Relaxed structures from a DFT study of the reaction BCl3(g) → BCl2* + Cl* (dissociative adsorption; BCl2 goes to the Ge rest atom and Cl to the Ge adatom) at an adatom and the nearest rest atom (bare Ge and bare Ge) on clean Ge(111)-2×2 with adatoms

They can include metastable forms and reference structures, such as a clean host or a free molecule. Learned potentials proposed many of the starting structures, and made any amorphous part.

A slab (BCl3Ge99H12), relaxed in r2SCAN+rVV10 with the first 36 atoms held:
115
Lattice="13.8573 0 0 6.9286 12.0007 0 0 0 30" pbc="T T F"
H 0 0 6
H 6.929 0 6
H 3.464 2 6
H 10.393 2 6
H 6.929 4 6
H 13.857 4 6
H 3.464 6 6
H 10.393 6 6
H 6.929 8.001 6
H 13.857 8.001 6
H 10.393 10.001 6
H 17.322 10.001 6
Ge 0 0 7.54
Ge 6.929 0 7.54
Ge 3.464 2 7.54
Ge 10.393 2 7.54
Ge 6.929 4 7.54
Ge 13.857 4 7.54
Ge 3.464 6 7.54
Ge 10.393 6 7.54
Ge 6.929 8.001 7.54
Ge 13.857 8.001 7.54
Ge 10.393 10.001 7.54
Ge 17.322 10.001 7.54
Ge 2.309 0 8.357
Ge 9.238 0 8.357
Ge 5.774 2 8.357
Ge 12.703 2 8.357
Ge 2.309 4 8.357
Ge 9.238 4 8.357
Ge 5.774 6 8.357
Ge 12.703 6 8.357
Ge 9.238 8.001 8.357
Ge 16.167 8.001 8.357
Ge 5.774 10.001 8.357
Ge 12.703 10.001 8.357
Ge 2.303 0.008 10.807
Ge 5.773 2 10.76
Ge 12.708 2.001 10.807
Ge 9.235 4.01 10.807
Ge 16.16 3.994 10.807
Ge 5.783 6.002 10.807
Ge 12.702 6 10.761
Ge 9.235 7.996 10.806
Ge 16.163 8.006 10.806
Ge 5.773 10.001 10.761
Ge 12.711 9.999 10.808
Ge 16.163 11.993 10.807
Ge 4.63 0.018 11.593
Ge 8.061 2 11.592
Ge 4.63 3.981 11.592
Ge 11.56 4.02 11.601
Ge 14.988 6.001 11.6
Ge 4.63 8.02 11.598
Ge 11.559 7.979 11.6
Ge 8.06 10 11.598
Ge 18.488 11.98 11.598
Ge 15.008 2 11.664
Ge 8.085 6.003 11.664
Ge 15.013 9.997 11.664
Ge 4.655 0.068 14.042
Ge 8.005 2.001 14.041
Ge 4.658 3.934 14.041
Ge 18.518 8.076 14.05
Ge 7.996 10.002 14.049
Ge 18.519 11.926 14.049
Ge 15 2.003 14.135
Ge 11.59 4.076 14.054
Ge 8.088 6.011 14.135
Ge 14.924 6.003 14.053
Ge 11.59 7.924 14.052
Ge 15.015 9.993 14.135
Ge 10.397 1.998 14.486
Ge 17.32 6.003 14.486
Ge 10.39 9.995 14.485
Ge 0.003 0.007 15.006
Ge 3.448 2.001 14.971
Ge 6.937 4.014 14.971
Ge 13.862 3.995 15.012
Ge 10.384 5.999 15.013
Ge 6.931 7.995 15.006
Ge 13.859 8.009 15.013
Ge 17.313 10.001 15.006
Ge 13.863 11.988 14.971
Ge 10.405 2.024 16.875
Ge 17.298 6.033 16.875
Ge 10.381 9.997 16.875
Ge 6.898 0.055 17.46
Ge 3.519 2.01 17.459
Ge 6.894 3.959 17.459
Ge 13.765 4.152 17.519
Ge 10.562 6.015 17.519
Ge 13.769 7.857 17.519
Ge 6.85 8.161 17.51
Ge 17.491 10 17.509
Ge 20.684 11.864 17.509
Ge 9.317 0.097 18.037
Ge 5.652 6.032 18.037
Ge 9.269 11.897 18.041
Ge 12.596 2.008 18.056
Ge 9.309 3.916 18.062
Ge 16.209 4.122 18.056
Ge 16.21 7.922 18.061
Ge 9.29 8.096 18.055
Ge 12.578 9.988 18.057
Ge 5.772 2.005 18.378
Ge 12.701 6.004 18.776
Ge 19.629 10.005 18.769
Ge 10.371 1.987 19.488
Ge 3.487 5.997 19.489
Ge 10.384 10.032 19.487
B 5.77 2.008 20.509
Cl 7.178 0.946 21.059
Cl 4.145 1.322 21.057
Cl 5.987 3.761 21.053

A slab (BCl3Ge99H12), relaxed in r2SCAN+rVV10 with the first 36 atoms held:
115
Lattice="13.8573 0 0 6.9286 12.0007 0 0 0 30" pbc="T T F"
H 0 0 6
H 6.929 0 6
H 3.464 2 6
H 10.393 2 6
H 6.929 4 6
H 13.857 4 6
H 3.464 6 6
H 10.393 6 6
H 6.929 8.001 6
H 13.857 8.001 6
H 10.393 10.001 6
H 17.322 10.001 6
Ge 0 0 7.54
Ge 6.929 0 7.54
Ge 3.464 2 7.54
Ge 10.393 2 7.54
Ge 6.929 4 7.54
Ge 13.857 4 7.54
Ge 3.464 6 7.54
Ge 10.393 6 7.54
Ge 6.929 8.001 7.54
Ge 13.857 8.001 7.54
Ge 10.393 10.001 7.54
Ge 17.322 10.001 7.54
Ge 2.309 0 8.357
Ge 9.238 0 8.357
Ge 5.774 2 8.357
Ge 12.703 2 8.357
Ge 2.309 4 8.357
Ge 9.238 4 8.357
Ge 5.774 6 8.357
Ge 12.703 6 8.357
Ge 9.238 8.001 8.357
Ge 16.167 8.001 8.357
Ge 5.774 10.001 8.357
Ge 12.703 10.001 8.357
Ge 2.303 0.008 10.807
Ge 5.774 2 10.759
Ge 12.707 2 10.807
Ge 9.235 4.01 10.807
Ge 16.16 3.994 10.807
Ge 5.783 6.003 10.807
Ge 12.703 6 10.762
Ge 9.236 7.997 10.807
Ge 16.164 8.005 10.807
Ge 5.774 10.001 10.762
Ge 12.712 9.999 10.807
Ge 16.164 11.992 10.807
Ge 4.63 0.018 11.59
Ge 8.062 2 11.59
Ge 4.63 3.981 11.59
Ge 11.56 4.02 11.601
Ge 14.989 6 11.601
Ge 4.631 8.021 11.601
Ge 11.56 7.98 11.601
Ge 8.06 10 11.601
Ge 18.489 11.98 11.601
Ge 15.007 2 11.663
Ge 8.086 6.005 11.663
Ge 15.015 9.996 11.663
Ge 4.656 0.068 14.038
Ge 8.004 2.002 14.038
Ge 4.658 3.933 14.037
Ge 15 2.002 14.134
Ge 11.589 4.074 14.054
Ge 8.088 6.012 14.134
Ge 14.926 6.002 14.054
Ge 11.591 7.926 14.053
Ge 18.518 8.075 14.054
Ge 7.996 10.002 14.054
Ge 15.017 9.992 14.134
Ge 18.519 11.926 14.054
Ge 10.394 1.998 14.487
Ge 3.464 6 14.488
Ge 10.391 9.996 14.487
Ge 0.005 0.008 15.012
Ge 3.448 2 14.966
Ge 6.936 4.015 14.966
Ge 13.861 3.994 15.011
Ge 10.385 6 15.011
Ge 6.932 7.994 15.012
Ge 13.862 8.008 15.012
Ge 17.313 10.001 15.013
Ge 13.865 11.988 14.966
Ge 10.411 2.018 16.877
Ge 17.304 6.037 16.877
Ge 10.377 10.001 16.877
Ge 6.899 0.057 17.453
Ge 3.521 2.01 17.453
Ge 6.894 3.957 17.452
Ge 13.762 4.15 17.517
Ge 10.563 6.02 17.517
Ge 13.774 7.855 17.517
Ge 6.849 8.159 17.518
Ge 17.491 10.003 17.519
Ge 20.689 11.863 17.518
Ge 9.312 0.1 18.048
Ge 9.309 3.921 18.048
Ge 16.206 4.118 18.044
Ge 5.655 6.025 18.048
Ge 12.585 9.987 18.045
Ge 12.593 2.006 18.06
Ge 16.216 7.918 18.064
Ge 9.292 8.102 18.056
Ge 9.276 11.902 18.053
Ge 5.773 2.005 18.373
Ge 12.702 6.005 18.775
Ge 19.631 10.005 18.776
Ge 10.36 2.009 19.49
Ge 3.475 5.977 19.49
Ge 10.409 10.029 19.49
B 5.773 2.007 20.507
Cl 4.012 2.159 21.049
Cl 6.784 3.455 21.049
Cl 6.521 0.407 21.051
